When the mean line of the regular O atoms 3 to 5.5 Å from the metal in the amorphous ZrO2 in a stack of amorphous ZrO2 MIM capacitor with Pt(111) electrodes is calculated with PBEsol on r2SCAN geometries (remark: one small model of the interface), the site-to-site standard deviation of the initial-state O 1s binding energy shift is 0.20 eV.
When the 96 O atoms in amorphous oxide of In and Zn in the atomic ratio 2:1 (quenched, defect-free, sample ID 8) is calculated with r²SCAN (remark: not checked against measurements; a learned potential made the glass), the standard deviation of per-atom O 1s binding-energy shifts in the initial-state approximation is 0.36 eV, the most negative initial-state O 1s XPS chemical shift from the mean binding energy is -0.88 eV and the largest upward shift of the O 1s core-level binding energy from its site-averaged value (initial-state model) is 0.82 eV.